First-principles data

Within DFT (r2SCAN), MgV4O5 (C2/m) is found to have a D_calc of 5.27 g/cm³ and a cohesive energy Ec of 5.82 eV per atom.

Na2NiO2 (Immm) (no spin) was studied in r²SCAN+rVV10, where its ΔHf equals -1.4 eV per atom.

Within DFT (r2SCAN), BeV2N4 (I-42d) is found to have a D_calc of 3.82 g/cm³, an energy relative to competing phases of 237 meV/atom and a cohesive energy Ec of 5.44 eV per atom.

FeNbTe3 (P21/m) was studied in r²SCAN+rVV10, where its D_calc equals 6.59 g/cm³, its energy relative to competing phases equals 6 meV/atom and its cohesive energy Ec equals 4.20 eV per atom.

Within r²SCAN+U, CaVF6 (R-3) is found to have a volume of 15 Å^3/atom.

Within DFT (r2SCAN), ScRh3C (Pm-3m) is found to have a net magnetic moment μ of 0.0 μB/atom.

Nd2CuO4 (Cmce) was studied in DFT (r2SCAN) (remark: 4f moments left out), where its net magnetic moment μ equals 0.0 μB/atom.

Within DFT (r2SCAN), Rb2O2 (P63/mmc) (no spin) is found to have a ΔHf of -1.1 eV per atom. Measurements on Rb2O2 (Immm) find a formation enthalpy of -472 kJ/mol (298 K).

KClF4 (I4/mcm) was studied in hybrid DFT (HSE06), where its calculated VBM–CBM gap equals 5.5 eV.

CsNaPd3Pb4 (P6/mmm) was studied in DFT (r2SCAN), where its D_calc equals 7.91 g/cm³, its cohesive energy Ec equals 3.10 eV per atom and its D(EF) equals 0.82 per eV per atom.

Within r²SCAN+rVV10, LiOsWO6 (R3) is found to have a D_calc of 8.06 g/cm³, an energy relative to competing phases of 47 meV/atom and a cohesive energy Ec of 5.83 eV per atom.

Within DFT (PBE), NaMgSi (P4/nmm) is found to have a volume of 24 Å^3/atom.

TlYS2 (P63/mmc) was studied in hybrid DFT (HSE06), where its calculated minimum direct energy gap equals 3.09 eV.

Within r²SCANh, NaAlS2 (I4/mcm) is found to have a calculated VBM–CBM gap of 4.6 eV.

Cs2AuICl6 (C2/m) was studied in r²SCAN+rVV10, where its bulk modulus B0 equals 13 GPa.

Within DFT (PBE), layered antiperovskite Li7O2Br3 is found to have a ΔHf of -1.6 eV per atom.